La2Zn5Sn (Cmcm, orthorhombic); DFT (r2SCAN); intermediate-to-maximum principal plasma frequency ratio: 0.75; integrated solar absorptance A_sol of an optically flat surface: 43 %; light transmittance τv of a layer of thickness 10 nm under daylight illumination: 21 %; localized surface plasmon resonance quality factor −ε1/ε2 at 800 nm: 0.00; reflectance (800 nm): 56 %; reflectance difference between polarizations at 800 nm: 9 points